DFT results

r2SCAN meta-GGA run on silicon-doped Pca2_1 HfO2 (6.25% of cation sites) with the dopants filling neighbouring cation planes perpendicular to the polar c axis successively, stress-free, Hf30Si2O64 cell, uniform polarization reversal with the polar and spacer layers swapping roles (remark: the same calculation in r2SCAN+rVV10 missed its lab check; another path to the same state is lower; real films switch at far lower fields) finished: intrinsic Ec from the steepest slope of the path (forward) = 10.3 MV/cm, intrinsic coercive field from the maximum slope of the switching path, backward = 14.3 MV/cm